{"formula": "monoclinic zirconia(0 0 1)", "sg": "P2_1/c", "case": "10.4 Å film", "xc": "PBE", "ionization energy [eV]": 6.99}
{"formula": "boron nitride", "sg": "P-6m2", "case": "two-dimensional crystal, 3 layers", "xc": "LDA", "ionization energy [eV]": 6.12}
{"formula": "CaMg2Bi2(0001)", "sg": "P-3m1", "case": "7.6 Å film", "xc": "PBEsol+D3(BJ)", "ionization energy [eV]": 3.93}
{"formula": "PtS2", "sg": "P-3m1", "case": "sheet, 3 layers", "xc": "PBE+D3(BJ)", "ionization energy [eV]": 5.40}
{"formula": "SnSi2Ge3(11-20)", "sg": "P3m1", "case": "4.0 Å film, hydrogen-capped", "xc": "r2SCAN", "ionization energy [eV]": 5.12}
{"formula": "ordered Sr0.5Ca0.5TiO3(1 0 0)", "sg": "I-42m", "case": "10.9 Å film", "xc": "PBEsol", "ionization energy [eV]": 6.00}
{"formula": "AlGaN2", "sg": "P-4m2", "case": "(100) surface, 7.9 Å film", "xc": "r2SCAN+D3(BJ)", "ionization energy [eV]": 5.71}
{"formula": "bismuth sulfide", "sg": "R-3m", "case": "two-dimensional crystal, 2 layers", "xc": "PBE+D3(BJ)", "ionization energy [eV]": 6.03}
{"formula": "yttrium scandate(0 1 0)", "sg": "P2_1/m", "case": "7.5 Å film", "xc": "r2SCAN", "ionization energy [eV]": 5.03}
{"formula": "ordered In0.25Ga0.75P(0 1 0)", "sg": "Cm", "case": "5.9 Å film", "xc": "PBEsol", "ionization energy [eV]": 5.34}
{"formula": "ordered W0.5Mo0.5S1.5Se0.5", "sg": "Cm", "case": "two-dimensional crystal, 2 layers", "xc": "r2SCAN", "remark": "doubtful", "ionization energy [eV]": 5.81}
{"formula": "FeAsCl(0 1 0)", "sg": "Pmn2_1", "case": "17.2 Å film", "xc": "PBE", "remark": "doubtful", "ionization energy [eV]": 4.82}